Simulation summary

HSE06 on r2SCAN geometries gives a Zn atom (neighbours O at 1.88, 1.96, 2.00 and 2.00 Å; nearest metal In at 3.07 Å; 2.68 Å from the defect) at interstitial H (charge 0; as H on metal; nearest metals Zn at 1.8 Å, Ga at 2.0 Å, Zn at 2.7 Å, In at 3.1 Å and Ga at 3.1 Å) in amorphous InGaZnO₄ quenched at 270 K/ps (remark: a learned potential made the glass; the structure isn't a minimum in HSE06; this form is never the stable one in HSE06) a net s spin on the atom (in its PAW sphere) of -0.002 electrons, a net p spin on the atom (in its PAW sphere) of -0.002 electrons and a net d spin on the atom (in its PAW sphere) of 0.000 electrons.

HSE06 on r2SCAN geometries gives a Ga atom (neighbours O at 1.84, 1.85, 1.86 and 1.95 Å; nearest metal Ga at 2.94 Å; 2.07 Å from the defect) at an O vacancy (charge +1; the missing O was bonded to 4 Ga; nearest metals Ga at 1.7 Å, Ga at 2.1 Å, Ga at 2.2 Å, Ga at 2.3 Å and Ga at 3.3 Å) in amorphous Ga₂O₃ (a-Ga₂O₃) (remark: a learned potential made the glass; this form is never the stable one in HSE06) a net s spin on the atom (in its PAW sphere) of 0.007 electrons, a net p spin on the atom (in its PAW sphere) of 0.011 electrons and a net d spin on the atom (in its PAW sphere) of 0.009 electrons.

HSE06 on r2SCAN geometries gives an O atom (neighbours Zn at 1.93 Å (which has 3 O), Zn at 2.04 Å (4 O), Zn at 2.07 Å (4 O), Zn at 2.11 Å (4 O); 2.14 Å from the defect) at an O vacancy (charge +1; the missing O was bonded to 4 Zn; nearest metals Zn at 1.8 Å, Zn at 2.2 Å, Zn at 2.2 Å, Zn at 2.5 Å and Zn at 3.3 Å) in gallium zinc oxide (amorphous, 1 Ga per 2 Zn) (remark: a learned potential made the glass; it may ionize in a larger cell; this form is never the stable one in HSE06) a net s spin on the atom (in its PAW sphere) of 0.011 electrons and a net p spin on the atom (in its PAW sphere) of 0.044 electrons.

HSE06 on r2SCAN geometries gives a Ga atom (neighbours O at 1.81, 1.84, 1.87 and 1.89 Å; nearest metal Zn at 2.84 Å; 4.74 Å from the defect) at an O vacancy (charge +1; the missing O was bonded to 1 Ga and 2 Zn; nearest metals Zn at 1.5 Å, Zn at 1.8 Å, Ga at 2.9 Å, Zn at 3.0 Å and Zn at 3.5 Å) in amorphous Ga-Zn oxide (Ga:Zn = 1:5) (remark: a learned potential made the glass; it may ionize in a larger cell; this form is never the stable one in HSE06) a net s spin on the atom (in its PAW sphere) of 0.004 electrons, a net p spin on the atom (in its PAW sphere) of 0.003 electrons and a net d spin on the atom (in its PAW sphere) of 0.000 electrons.

HSE06 on r2SCAN geometries gives an In atom (neighbours O at 2.10, 2.11, 2.16, 2.16 and 2.20 Å; nearest metal In at 3.02 Å; 2.45 Å from the defect) at an O vacancy (charge +1; the missing O was bonded to 3 In and 1 Zn; nearest metals Zn at 2.0 Å, In at 2.1 Å, In at 2.5 Å, In at 3.0 Å and Zn at 3.6 Å) in amorphous multicomponent oxide with In, Ga and Zn cations in a mole ratio of 4:2:3 (remark: a learned potential made the glass; it may ionize in a larger cell; this form is never the stable one in HSE06) a net s spin on the atom (in its PAW sphere) of 0.008 electrons, a net p spin on the atom (in its PAW sphere) of 0.004 electrons and a net d spin on the atom (in its PAW sphere) of 0.002 electrons.

HSE06 on r2SCAN geometries predicts that a Ga atom (neighbours O at 1.78, 1.84 and 1.87 Å; nearest metal Zn at 2.71 Å; 1.93 Å from the defect) with the most spin in its sphere at an O vacancy holding two H (charge +1; as H2; the missing O was bonded to 2 Ga and 2 Zn; nearest metals Ga at 1.9 Å, Zn at 2.4 Å, Zn at 3.0 Å, Zn at 3.0 Å and Ga at 3.1 Å) in gallium zinc oxide (amorphous, 1 Ga per 1 Zn) (remark: a learned potential made the glass; this form is never the stable one in HSE06) has a net s spin on the atom (in its PAW sphere) of 0.073 electrons, a net p spin on the atom (in its PAW sphere) of 0.084 electrons and a net d spin on the atom (in its PAW sphere) of 0.016 electrons.

r2SCAN predicts that a Ga atom (neighbours O at 1.82, 1.83 and 1.84 Å; nearest metal Zn at 2.82 Å; 1.81 Å from the defect) with the most spin in its sphere at an O vacancy holding one H (charge 0; as H on metal; the missing O was bonded to 1 Ga and 3 Zn; nearest metals Zn at 1.8 Å, Ga at 1.8 Å, Zn at 2.9 Å, Zn at 3.4 Å and Zn at 3.4 Å) in amorphous multicomponent oxide with In, Ga and Zn cations in a mole ratio of 1:1:2 (remark: a learned potential made the glass; this form is never the stable one in HSE06) has a net s spin on the atom (in its PAW sphere) of 0.049 electrons, a net p spin on the atom (in its PAW sphere) of 0.080 electrons and a net d spin on the atom (in its PAW sphere) of 0.015 electrons.

HSE06 on r2SCAN geometries predicts that an In atom (neighbours O at 2.08, 2.14, 2.16, 2.17 and 2.19 Å; H at 2.43 Å; nearest metal Zn at 3.05 Å; 2.43 Å from the defect) at interstitial H (charge 0; as H on metal; nearest metals Zn at 1.7 Å, Zn at 1.8 Å, In at 2.4 Å, Zn at 3.2 Å and In at 3.3 Å) in indium zinc oxide (amorphous, 1 In per 1 Zn) (remark: a learned potential made the glass; the structure isn't a minimum in HSE06; this form is never the stable one in HSE06) has a net s spin on the atom (in its PAW sphere) of -0.002 electrons, a net p spin on the atom (in its PAW sphere) of -0.002 electrons and a net d spin on the atom (in its PAW sphere) of 0.002 electrons.

LAK on r2SCAN geometries gives an In atom (neighbours O at 2.09, 2.14, 2.21, 2.22, 2.23 and 2.33 Å; nearest metal Zn at 3.05 Å; 3.71 Å from the defect) at interstitial H (charge 0; as H on metal; nearest metals Zn at 1.7 Å, In at 2.2 Å, Zn at 2.3 Å, Zn at 2.7 Å and In at 3.2 Å) in indium zinc oxide (amorphous, 1 In per 2 Zn) (remark: a learned potential made the glass; the structure isn't a minimum in HSE06; this form is never the stable one in HSE06) a net s spin on the atom (in its PAW sphere) of -0.002 electrons, a net p spin on the atom (in its PAW sphere) of -0.002 electrons and a net d spin on the atom (in its PAW sphere) of 0.000 electrons.

LAK on r2SCAN geometries predicts that an O atom (neighbours Ga at 1.87 Å (which has 3 O), Ga at 1.89 Å (5 O), Ga at 1.89 Å (5 O); 2.86 Å from the defect) at an O vacancy holding one H (charge 0; as H on metal; the missing O was bonded to 2 Ga and 1 Zn; nearest metals Ga at 1.6 Å, Ga at 1.8 Å, Zn at 2.2 Å, Ga at 2.9 Å and Ga at 3.1 Å) in amorphous Ga-Zn oxide (Ga:Zn = 5:1) (remark: a learned potential made the glass; it may ionize in a larger cell; this form is never the stable one in HSE06) has a net s spin on the atom (in its PAW sphere) of 0.007 electrons and a net p spin on the atom (in its PAW sphere) of 0.066 electrons.

LAK on r2SCAN geometries gives an In atom (neighbours O at 2.01, 2.08, 2.10, 2.10 and 2.24 Å; nearest metal Ga at 3.00 Å; 3.69 Å from the defect) at an O vacancy (charge +1; the missing O was bonded to 2 Ga; nearest metals Ga at 1.9 Å, Ga at 2.4 Å, Zn at 2.7 Å, Ga at 2.9 Å and Zn at 3.0 Å) in amorphous In-Ga-Zn oxide (In:Ga:Zn = 1:4:1) (remark: a learned potential made the glass; this form is never the stable one in HSE06) a net s spin on the atom (in its PAW sphere) of 0.002 electrons, a net p spin on the atom (in its PAW sphere) of -0.001 electrons and a net d spin on the atom (in its PAW sphere) of 0.000 electrons.

r2SCAN predicts that a Ga atom (neighbours O at 1.85, 1.89, 2.06 and 2.08 Å; H at 1.69 Å; nearest metal Zn at 2.88 Å; 1.69 Å from the defect) at an O vacancy holding one H (charge 0; as H on metal; the missing O was bonded to 2 In, 1 Ga and 1 Zn; nearest metals In at 1.7 Å, Zn at 1.9 Å, Ga at 2.5 Å, In at 2.7 Å and Zn at 3.9 Å) in amorphous In-Ga-Zn oxide (In:Ga:Zn = 1:2:1) (remark: a learned potential made the glass; this form is never the stable one in HSE06) has a net s spin on the atom (in its PAW sphere) of 0.026 electrons, a net p spin on the atom (in its PAW sphere) of 0.029 electrons and a net d spin on the atom (in its PAW sphere) of 0.008 electrons.

r2SCAN gives a Ga atom (neighbours O at 1.76, 1.88 and 1.89 Å; nearest metal Ga at 2.88 Å; 1.39 Å from the defect) with the most spin in its sphere at an O vacancy (charge +1; the missing O was bonded to 2 Ga and 1 Zn; nearest metals Ga at 1.4 Å, Ga at 1.8 Å, Zn at 2.6 Å, Ga at 3.5 Å and Zn at 3.6 Å) in gallium zinc oxide (amorphous, 2 Ga per 1 Zn) (remark: a learned potential made the glass; this form is never the stable one in HSE06) a net s spin on the atom (in its PAW sphere) of 0.051 electrons, a net p spin on the atom (in its PAW sphere) of 0.079 electrons and a net d spin on the atom (in its PAW sphere) of 0.014 electrons.

LAK on r2SCAN geometries predicts that a Zn atom (neighbours O at 1.88, 1.90 and 1.92 Å; nearest metal Zn at 3.00 Å; 2.13 Å from the defect) at an O vacancy (charge +1; the missing O was bonded to 1 In, 1 Ga and 1 Zn; nearest metals Ga at 1.8 Å, Zn at 2.1 Å, In at 2.4 Å, Zn at 3.3 Å and Zn at 3.8 Å) in amorphous multicomponent oxide with In, Ga and Zn cations in a mole ratio of 5:1:6 (remark: a learned potential made the glass; it may ionize in a larger cell; this form is never the stable one in HSE06) has a net s spin on the atom (in its PAW sphere) of 0.002 electrons, a net p spin on the atom (in its PAW sphere) of 0.009 electrons and a net d spin on the atom (in its PAW sphere) of 0.011 electrons.

LAK on r2SCAN geometries gives an O atom (neighbours Ga at 1.91 Å (which has 4 O), Zn at 1.99 Å (4 O), Zn at 2.09 Å (4 O), In at 2.24 Å (5 O); 2.89 Å from the defect) at an O vacancy (charge +1; the missing O was bonded to 2 In and 2 Zn; nearest metals Zn at 2.2 Å, In at 2.2 Å, In at 2.3 Å, Zn at 2.5 Å and Zn at 3.5 Å) in amorphous multicomponent oxide with In, Ga and Zn cations in a mole ratio of 2:1:1 (remark: a learned potential made the glass; it may ionize in a larger cell; this form is never the stable one in HSE06) a net s spin on the atom (in its PAW sphere) of 0.006 electrons and a net p spin on the atom (in its PAW sphere) of 0.034 electrons.

LAK on r2SCAN geometries predicts that an O atom (neighbours Ga at 1.83 Å (which has 4 O), Zn at 1.98 Å (4 O), Zn at 2.15 Å (4 O); 2.41 Å from the defect) at interstitial H (charge 0; as H on metal; nearest metals Zn at 1.7 Å, Zn at 1.9 Å, Zn at 2.7 Å, In at 2.8 Å and Zn at 2.8 Å) in amorphous In-Ga-Zn oxide (In:Ga:Zn = 1:3:2) (remark: a learned potential made the glass; this form is never the stable one in HSE06) has a net s spin on the atom (in its PAW sphere) of 0.005 electrons and a net p spin on the atom (in its PAW sphere) of 0.098 electrons.